Calculated properties

Si2CN4 (Aea2), W_C defect
functional: r2SCAN with HSE06 band edges
remark: spin-orbit coupling matters here, and is left out; less sure for a partly filled d or f shell; the host's gap may be too narrow
double donor level (2+/+) above E_v: 1.88 eV
double donor level (2+/+) below E_c: 3.90 eV
donor level (+/0) above E_v: 2.37 eV
donor level (+/0) below E_c: 3.40 eV
acceptor level (0/-) above E_v: 3.02 eV
acceptor level (0/-) below E_c: 2.76 eV

adatom of vanadium on free-standing monolayer 2H-WS2
functional: dielectric-dependent range-separated hybrid r2SCAN
remark: a charge is only barely stable; such values missed their lab check
double donor level (2+/+) above E_v: 0.13 eV
double donor level (2+/+) below E_c: 2.79 eV
(+2/+1) transition level referenced to vacuum: -6.30 eV

polar orthorhombic HfO2 (Pca21), O_i defect, total magnetic moment 0 μB for q = +2 and 1 μB for q = +1, metastable configuration at q = +2
functional: DD-r2SCAN
remark: one charge is never the lowest (negative U); the host itself traps this carrier about as well
double donor level (2+/+) above E_v: 0.58 eV
double donor level (2+/+) below E_c: 6.29 eV

monoclinic ZrO2 (P21/c), Sn on Zr's site, net spin 1 μB at charge -1 and 0 μB at charge -2
functional: r2SCAN
remark: one charge is never the lowest (negative U); this method missed its lab check
double acceptor level (-/2-) above E_v: 3.49 eV
double acceptor level (-/2-) below E_c: 0.66 eV

CuAu-ordered Ga0.5Al0.5As, Ni_Ga defect, atomically ordered alloy
functional: DD-RSH-CAM
remark: may be too deep; less sure for a partly filled d or f shell; this method missed its lab check
acceptor level (0/-) above E_v: 0.29 eV
acceptor level (0/-) below E_c: 1.72 eV

rutile GeO2 (P42/mnm), N_O defect, total magnetic moment 0 μB for q = +5 and 1 μB for q = +4, metastable configuration at q = +4
functional: HSE06
remark: it has rearranged away from the named sites; the same atoms are lower as another defect; an unsure charge correction
transition level (5+/4+) above E_v: 2.34 eV
transition level (5+/4+) below E_c: 1.44 eV

ZnO, Ru_Zn defect, total magnetic moment 4 μB for q = +2 and 5 μB for q = +1, metastable configuration at q = +2
functional: HSE06
double donor level (2+/+) above E_v: 1.10 eV
double donor level (2+/+) below E_c: 1.44 eV

InSb, Sr_In defect
functional: HSE06
remark: an unsure finite-size correction; spin-orbit coupling matters here, and is left out; this method missed its lab check
acceptor level (0/-) above E_v: 0.16 eV
acceptor level (0/-) below E_c: 0.20 eV

alpha-Al2O3 (R-3c), Ag_Al defect, M_tot = 0 μ_B at q = +2, M_tot = 1 μ_B at q = +1
functional: r2SCAN
remark: this method missed its lab check
double donor level (2+/+) above E_v: 0.32 eV
double donor level (2+/+) below E_c: 6.83 eV

Si, Au_Si–Al_Si center, most stable configuration of each charge state
functional: DD-r2SCAN
remark: the spin is unsure
donor level (+/0) above E_v: 0.15 eV
pressure coefficient of the energy separation from the VBM up to the (+1/0) level: 0 meV/GPa
pressure coefficient of E_C − ε(+1/0): -17 meV/GPa

ZnGaInO4 (P2/m), N_O–Li_Zn center, cation-ordered structure, O site coordinated by 2 Ga + 2 Zn, average distance 2.03 Å, total magnetic moment 2 μB for q = +2 and 1 μB for q = +1, metastable configuration for q = +1
functional: HISS
remark: one charge is never the lowest (negative U); this method missed its lab check
double donor level (2+/+) above E_v: 1.81 eV
double donor level (2+/+) below E_c: 2.24 eV

AlN, H_i–Mg_Al center, M_tot = 1 μ_B at q = +1, M_tot = 0 μ_B at q = 0
functional: DD-r2SCAN
donor level (+/0) above E_v: 0.59 eV
donor level (+/0) below E_c: 6.05 eV

ordered In0.5Al0.5P (P-4m2), Si_i defect
functional: G0W0 from r2SCAN + r2SCAN relaxation energies
remark: a lower state may be missing; a charge may not be stable; not converged with the cell's size; not checked against measurements
acceptor level (0/-) above E_v: 2.22 eV
double acceptor level (-/2-) above E_v: 2.27 eV

ordered Hf0.5Zr0.5O2 (Pc), Ta_Hf defect, M_tot = 0 μ_B at q = +1, M_tot = 1 μ_B at q = 0
functional: r2SCAN
remark: this method missed its lab check
donor level (+/0) above E_v: 3.94 eV
donor level (+/0) below E_c: 0.53 eV

ordered Ga0.5Al0.5Sb (P-4m2), Si_i defect, atomically ordered alloy
functional: DD-RSH-CAM
remark: a lower state may be missing; spin-orbit coupling matters here, and is left out; this method missed its lab check
transition level (2+/0) above E_v: 0.69 eV
transition level (2+/0) below E_c: 0.47 eV

excess W atom dissolved in methylated organosilicate (SiCOH), one –CH3 per Si, ground-state site in each structural model, averaged over models
functional: r2SCAN+rVV10 on r2SCAN geometries
remark: not checked against measurements; the glass is a bond-switching model
double donor level (2+/+) above E_v: 0.96 eV
donor level (+/0) above E_v: 2.33 eV